Calculated properties

zincblende GaP, N–O complex (N(P)–O(P)), charge 0, spin 1/2, about Cs symmetry, nucleus: P with 4 Ga at 2.36 Å, 6.02 Å from the atom with the most spin, mean of 2 alike
functional: PBEsol on HSE06 geometries
remark: the isotropic part lacks core polarization; in a test radical the isotropic part was over 25% off the all-electron value
³¹P isotropic hyperfine interaction a_iso: 40.8 MHz
³¹P dipolar HFC A_dip (A∥ = A_iso + 2A_dip): 5.20 MHz

zircon-type HfSiO4, P–vacancy complex (P(Si)–Va(O)), charge 0, spin 1/2, about Cs symmetry, nucleus: P with 3 O at 1.61 to 1.64 Å, part of the defect, 3.06 Å from the atom with the most spin
functional: DD-PBE0 on HSE06 geometries
remark: this charge is never the stable one; the isotropic part lacks core polarization
³¹P isotropic hyperfine interaction a_iso: 1151 MHz
³¹P dipolar HFC A_dip (A∥ = A_iso + 2A_dip): 35.4 MHz

zincblende InP [F-43m], Se–vacancy complex (Se(P)–Va(In)), charge -1, spin 1/2, about Cs symmetry, nucleus: P with 4 In at 2.56 to 2.57 Å, 4.05 Å from the atom with the most spin
functional: PBEsol on HSE06 geometries
remark: the isotropic part lacks core polarization; in a test radical the isotropic part was over 25% off the all-electron value
³¹P isotropic hyperfine interaction a_iso: 26.6 MHz
³¹P dipolar HFC A_dip (A∥ = A_iso + 2A_dip): 15.7 MHz